YCr2AlO6 (#146), R3-ordered, unlike-pair fraction 50%
functional: HSE06
remark: not the ground state
ρ_calc: 5.128 g cm⁻³
⟨d_NN⟩: 1.945 Å
lattice constant a: 5.133 Å
lattice parameter c: 26.89 Å

HfPt2S6 (#12)
functional: r²SCAN+D3(BJ)
ρ_calc: 6.798 g cm⁻³
⟨d_NN⟩: 2.407 Å
lattice constant a: 12.79 Å
b: 3.563 Å
lattice parameter c: 8.601 Å
lattice angle β of the conventional cell: 108.5 degrees

CsAg2TlSe2 (#164)
functional: PBEsol
ρ_calc: 7.072 g cm⁻³
⟨d_NN⟩: 2.883 Å
lattice constant a: 4.487 Å
lattice parameter c: 9.577 Å
average of the 12 shortest interatomic distances from the Cs site: 3.752 Å

NaBrI6 (#166)
functional: PBEsol
ρ_calc: 3.968 g cm⁻³
⟨d_NN⟩: 2.867 Å
lattice constant a: 12.50 Å
lattice parameter c: 8.024 Å
average of the 6 shortest interatomic distances from the Na site: 3.310 Å